| formula | symmetry | system | method | remark | semilocal electron affinity χ = E_vac − EC [eV] | E_vac − E_VBM (semilocal DFT) [eV] |
|---|---|---|---|---|---|---|
| orthorhombic K₂GeAs₂(010) | Ibam | - | r2SCAN+rVV10 | - | 1.90 | 3.01 |
| trigonal MoSeS(0001) | P-3m1 | - | r2SCAN+rVV10 | about 0.7 eV less on a face of like energy | 4.74 | 5.59 |
| tetragonal NiLi₂OF₂(001) | P4/nmm | - | r2SCAN+rVV10 | - | 1.50 | 3.95 |
| triclinic Al₃Sr₃N₅(10-1) | P-1 | - | r2SCAN+rVV10 | about 0.7 eV more on a face of like energy | -0.27 | 2.42 |
| orthorhombic YBaLiTe₃(011) | Cmcm | - | r2SCAN+rVV10 | about 0.8 eV less on a face of like energy | 3.91 | 5.15 |
| Tl2BiSbTe4 | P2/m | (111) surface | r2SCAN+rVV10 | about 0.9 eV more on a face of like energy | 4.05 | 4.39 |
| rhombohedral K2Sn2O3 | R-3m | (0001) surface | r2SCAN+rVV10 | the crystal distorts in a learned potential | 1.35 | 2.66 |
| monoclinic Cs₂OHCl(100) | P2₁/m | - | r2SCAN+rVV10 | - | 0.76 | 4.96 |
| PbSnTe2 | R-3m | (10-14) surface | r2SCAN+rVV10 | about 0.5 eV less on a face of like energy | 3.86 | 4.40 |
| orthorhombic Sb₃AsTe₆(001) | Pmc2₁ | - | r2SCAN+rVV10 | from the mean of two unlike faces | 4.25 | 4.67 |
| tetragonal ZnYAsO(102) | P4/nmm | - | r2SCAN+rVV10 | - | 2.65 | 4.27 |
| scheelite-type WPbO₄(001) | - | - | r2SCAN+rVV10 | about 1.3 eV less on a face of like energy | 3.81 | 7.35 |